Calculated properties

oxygen vacancy (V_O) in amorphous gallium zinc oxide with Ga:Zn = 1:1; HISS (remark: a learned potential made the glass; not checked against measurements); standard deviation over samples of the +2/0 transition level, between each charge's most stable site: 0.21 eV
H_i in a-In-Ga-Zn-O (In:Ga:Zn = 10:1:1); HISS (remark: a learned potential made the glass; not checked against measurements; some of its traps are shallow in r2SCAN, and may ionise in a larger cell); standard deviation over samples of the +1/-1 transition level, between each charge's most stable site: 0.08 eV
interstitial H in amorphous InGaZnO4; DD-PBE0 (remark: a learned potential made the glass; not checked against measurements; some of its traps are shallow in r2SCAN, and may ionise in a larger cell); standard deviation over samples of the +1/-1 transition level, between each charge's most stable site: 0.17 eV
oxygen vacancy (V_O) in amorphous gallium zinc oxide with Ga:Zn = 5:1; DD-PBE0 (remark: a learned potential made the glass; not checked against measurements); standard deviation over samples of the +2/0 transition level, between each charge's most stable site: 0.15 eV
H at an interstitial site in amorphous In-Ga oxide (In:Ga = 1:1 at. ratio); HSE06 (remark: a learned potential made the glass; not checked against measurements; the RPA puts such levels lower in energy; some of its traps are shallow in r2SCAN, and may ionise in a larger cell); standard deviation over samples of the +1/-1 transition level, between each charge's most stable site: 0.21 eV
an O vacancy in amorphous Ga-Zn oxide (Ga:Zn = 1:5); HSE06 (remark: a learned potential made the glass; not checked against measurements; the RPA puts such levels lower in energy); standard deviation over samples of the +2/0 transition level, between each charge's most stable site: 0.14 eV
H_i in a-In-Ga-Zn-O (In:Ga:Zn = 2:1:3); DD-PBE0 (remark: a learned potential made the glass; not checked against measurements); std. dev. over samples of the (+1/-1) CTL (lowest-energy site per charge state, hydride sites only at charge -1): 0.11 eV
H_i in a-In-Ga-Zn-O (In:Ga:Zn = 4:1:1); HSE06 (relaxed in HSE06) (remark: a learned potential made the glass; not checked against measurements; the RPA puts such levels lower in energy; some of its traps are shallow in r2SCAN, and may ionise in a larger cell); standard deviation over samples of the +1/-1 transition level, between each charge's most stable site: 0.11 eV
H_i in a-In-Ga-Zn-O (In:Ga:Zn = 3:1:1); HISS (remark: a learned potential made the glass; not checked against measurements; some of its traps are shallow in r2SCAN, and may ionise in a larger cell); standard deviation over samples of the +1/-1 transition level, between each charge's most stable site: 0.17 eV
H_i in a-In-Ga-Zn-O (In:Ga:Zn = 2:1:1); r2SCAN (remark: a learned potential made the glass; not checked against measurements; the RPA puts such levels lower in energy; some of its traps are shallow in r2SCAN, and may ionise in a larger cell); standard deviation over samples of the +1/-1 transition level, between each charge's most stable site: 0.18 eV
oxygen vacancy (V_O) in amorphous indium zinc oxide with In:Zn = 2:1; r2SCAN (remark: a learned potential made the glass; not checked against measurements; the RPA puts such levels lower in energy; some of its traps are shallow in r2SCAN, and may ionise in a larger cell); standard deviation over samples of the +2/0 transition level, between each charge's most stable site: 0.17 eV
O vacancy in amorphous In–Ga–Zn–O with a cation ratio In:Ga:Zn of 1:2:1; HSE06 (remark: a learned potential made the glass; not checked against measurements; the RPA puts such levels lower in energy); standard deviation over samples of the +2/0 transition level, between each charge's most stable site: 0.18 eV
an O vacancy in amorphous In-Ga-Zn oxide (In:Ga:Zn = 2:3:1); DD-PBE0 (remark: a learned potential made the glass; not checked against measurements); standard deviation over samples of the +2/0 transition level, between each charge's most stable site: 0.09 eV
H at an interstitial site in amorphous In-Zn oxide (In:Zn = 5:1 at. ratio); r2SCAN (remark: a learned potential made the glass; not checked against measurements; the RPA puts such levels lower in energy; some of its traps are shallow in r2SCAN, and may ionise in a larger cell); standard deviation over samples of the +1/-1 transition level, between each charge's most stable site: 0.23 eV
interstitial H in amorphous In-Ga-Zn oxide (In:Ga:Zn = 3:2:1); HSE06 (relaxed in HSE06) (remark: a learned potential made the glass; not checked against measurements; the RPA puts such levels lower in energy); std. dev. over samples of the (+1/-1) CTL (lowest-energy site per charge state, hydride sites only at charge -1): 0.14 eV
interstitial H in amorphous In-Ga-Zn oxide (In:Ga:Zn = 1:3:2); r2SCAN (remark: a learned potential made the glass; not checked against measurements; the RPA puts such levels lower in energy; some of its traps are shallow in r2SCAN, and may ionise in a larger cell); standard deviation over samples of the +1/-1 transition level, between each charge's most stable site: 0.20 eV